GGA-PBE run on face-centered cubic gold, (111) surface, 9.6 Å thick layer finished: work function = 5.18 eV [measured: work function 5.3 eV (single crystal, (111) face)]